Computed values

Sc8SnSb5 in I-4, arsenic replacing antimony (site 1 of 2), substitution level 1/10 by hybrid DFT (HSE06) -> substitution energy E_sub -0.58 eV